Computed values

PBE+D3(BJ) gives a two-dimensional crystal of Ga2SeS (isotropic in-plane strain of +3%) (remark: doubtful) an electron affinity χ of 4.18 eV.